{"formula": "Fe5Co2Ni", "sg": "I4/mmm, No. 139", "case": "(001) in-plane biaxial strain of -2%", "xc": "DFT-r2SCAN", "cell volume per atom [Å³ per atom]": 11.3}
{"formula": "Ce3Co2Zn2", "sg": "C2/m", "xc": "SOGGA", "cell volume per atom [Å³ per atom]": 18.7}